{"compound": "monoclinic NH4NaPO3F·H2O", "space_group": "Pc", "method": "r2SCAN+rVV10", "elastic constant (C44) [GPa]": 9.1, "elastic constant (C55) [GPa]": 14.5, "elastic constant (C66) [GPa]": 18.3, "elastic constant (C15) [GPa]": 1.8, "elastic constant (C25) [GPa]": 2.2, "elastic constant (C35) [GPa]": 2.4}